DFT results

compound & symmetry & system & theory & n-type Seebeck coefficient S (10¹⁹ cm⁻³, 600 K, AMSET) [μV K⁻¹] & peak n-type thermoelectric power factor S²σ at 600 K from AMSET [μW/(cm K²)] & AMSET power factor at 600 K and optimal electron doping along the most favourable axis [μW/(cm K²)] & best-to-worst-axis S²σ ratio at 600 K from AMSET, at the electron concentration that maximizes the best-axis S²σ & ZT at optimal n-type doping (T = 600 K, assumed κ$_{L}$) \\
\hline
TlSe-type thallium indium ditelluride & - & temperature: 600, bands: hse06, carriers: electrons, doping: 19 & AMSET without the carriers' screening of phonons (r2SCAN's bands fitted to HSE06's, with spin-orbit coupling) & -389 & 18.1 & 24.3 & 1.6 & 0.68 \\
In4Se3 & Pnnm & temperature: 600, bands: hse06, carriers: electrons, doping: 19 & AMSET without the carriers' screening of phonons (r2SCAN's bands fitted to HSE06's, with spin-orbit coupling) & -190 & 7.1 & 10.3 & 1.8 & 0.27 \\